We ran r2SCAN on intermetallic Mg5AgAu6 (Immm, No. 71) and found that its stiffness matrix element C11 is 155 GPa, its stiffness matrix element C12 is 90.1 GPa, its stiffness matrix element C13 is 43.1 GPa, its stiffness matrix element C22 is 111 GPa, its stiffness matrix element C23 is 92.1 GPa and its stiffness matrix element C33 is 152 GPa.